First-principles data

Q: What does r²SCAN give for Ga5N3As2 in R3m (+2% biaxial strain in the (10-10) plane) (remark: without LO-TO splitting)?
A: The maximum zone-center phonon frequency (no LO-TO splitting) is 621 1/cm.

Q: What does HSE06+BSE give for Sn2Ge3SiN8 in R3m, No. 160 (-1.5% axial strain in the [0001] direction)?
A: The RI at 589 nm (incl. excitons) is 2.555.

Q: What does TASK give for Sn2Cs2BrCl5 in Cm, No. 8?
A: The electron band mass is 0.99 m0.

Task: estimate the AM05 result for Al4Sb3As in R-3m (at 4.5 GPa).
Answer: volume 20.5 Å3/atom